Computed values

r²SCAN run on O2 as a molecular interstitial in a low-density model of amorphous InGaZnO4 at 5.24 g/cm³, void-adjacent site where it sits as triplet O2 in charge state 0, neither O bonded to a metal (remark: a learned potential made the glass; not checked against measurements, and a related check on crystals missed; one site in one model; includes a lasting rearrangement of the glass) finished: transition level below conduction band (0/-2) = 0.53 eV, transition level below conduction band (0/-1) = 0.32 eV, transition level below conduction band (-1/-2) = 0.74 eV